Calculated properties

Within GGA-PBE, the (111) facet of Cu3Au-type Ni$_{3}$Mn (4.0 Å film) is found to have a density of states N(E) averaged over approximately E$_{F}$ ± 0.2 eV of 1.137 states/eV per atom, a spin polarization near the Fermi level of -52.67 % and a largest local magnetic moment (spin contribution) of 3.593 μB.